Computed values

HSE06 predicts that a neutral missing Ga atom (v_Ga) (8-fold site) in Ca2Pt4AgGa3 (space group No. 115) (30-atom cell) has a density of states within about 0.4 eV of the Fermi level of 0.279 states/eV per atom.

r2SCAN gives neutral Mg on the Y site (Mg_Y) in MgY2Cu2 (space group No. 127) (30-atom cell) a density of states within about 0.4 eV of the Fermi level of 0.790 states/eV per atom.

r2SCAN+SOC gives a Ba substitutional on La (Ba_La) in LaRhSi2 (space group No. 15) (1 in 8) a density of states within about 0.4 eV of the Fermi level of 0.511 states/eV per atom.

PBEsol predicts that YScRhPd (space group No. 44) has a density of states within about 0.4 eV of the Fermi level of 0.580 states/eV per atom, a shear modulus (Hill average) of 33.89 GPa, a Young's modulus (Hill average) of 93.04 GPa, an energy of mixing from Sc2RhPd and Y2RhPd in the Fm-3m structure of 34.22 meV/atom, a Poisson's ratio (Hill average) of 0.373 and a longitudinal speed of sound in a polycrystal of 4.650 km/s.

r2SCAN predicts that Ca2Zn4AlGe3 (space group No. 115) has a density of states within about 0.4 eV of the Fermi level of 0.177 states/eV per atom.

r2SCAN predicts that Sc3P (space group No. 62) has a density of states within about 0.4 eV of the Fermi level of 0.900 states/eV per atom.

PBEsol predicts that a neutral H interstitial in SrMg2Pd (space group Cmcm) (32-atom cell) has a density of states within about 0.4 eV of the Fermi level of 0.526 states/eV per atom.

HSE06 gives a neutral missing Se atom (v_Se) in PtSeTe (space group No. 12) (36-atom cell) a density of states within about 0.4 eV of the Fermi level of 0.256 states/eV per atom.

PBEsol predicts that a Zn substitutional on Al (Zn_Al) (8-fold site) in NbRh2Al3 (space group No. 123) (1 in 12) has a density of states within about 0.4 eV of the Fermi level of 0.344 states/eV per atom.

LDA predicts that a Ga substitutional on Sn (Ga_Sn) in Ba3SnN (space group No. 221) (1 in 8) has a density of states within about 0.4 eV of the Fermi level of 1.114 states/eV per atom.

LDA gives YZn6Ga2 (space group P4/mmm) a density of states within about 0.4 eV of the Fermi level of 0.252 states/eV per atom.

HSE06 predicts that Rh4CuZnGa2 (space group P4/mmm) has a density of states within about 0.4 eV of the Fermi level of 0.354 states/eV per atom.

r2SCAN predicts that Ta4Al5 (space group No. 139) has a density of states within about 0.4 eV of the Fermi level of 0.382 states/eV per atom.

MS0 gives a sheet of Ta5Se2 a density of states within about 0.4 eV of the Fermi level of 0.657 states/eV per atom.

LDA gives a Pt substitutional on Pd (Pt_Pd) in Y2PdAu3Al4 (space group No. 115) (1 in 4) a density of states within about 0.4 eV of the Fermi level of 0.487 states/eV per atom.

r2SCAN+rVV10 gives Hf4Mn (space group I4/m) a density of states within about 0.4 eV of the Fermi level of 0.898 states/eV per atom.

PBEsol gives neutral Cu on the Sb site (Cu_Sb) (8-fold site) in DyCuSb2 (space group No. 129) (32-atom cell) a density of states within about 0.4 eV of the Fermi level of 1.318 states/eV per atom, a spin polarisation near the Fermi level of -74.08 %, a net spin moment of the cell of 37.36 μB and a largest spin moment on one atom of 4.661 μB.

r2SCAN gives Hf3NiC (space group No. 63) a density of states within about 0.4 eV of the Fermi level of 0.611 states/eV per atom.

PBEsol gives VSbRh6 (space group No. 123) a density of states within about 0.4 eV of the Fermi level of 0.736 states/eV per atom and an energy of mixing from VRh3 and SbRh3 in the Pm-3m structure of 1.788 meV/atom.

r2SCAN+SOC predicts that Ag3Al4 (space group No. 146) has a density of states within about 0.4 eV of the Fermi level of 0.314 states/eV per atom.

vdW-DF2 gives ordered CuSnAs0.5PSb0.5 (space group No. 5) a density of states within about 0.4 eV of the Fermi level of 0.421 states/eV per atom.

vdW-DF3-opt1 gives neutral Ag on the In site (Ag_In) in AgInGa2 (space group No. 123) (32-atom cell) a density of states within about 0.4 eV of the Fermi level of 0.383 states/eV per atom.

optB88-vdW gives a Mo substitutional on Ta (Mo_Ta) (site 3 of 3) in VTa3NbC5 (space group No. 160) (16.7% Mo) a density of states within about 0.4 eV of the Fermi level of 0.418 states/eV per atom.

PBEsol predicts that Mg7InSn2 (space group No. 139) has a density of states within about 0.4 eV of the Fermi level of 0.269 states/eV per atom.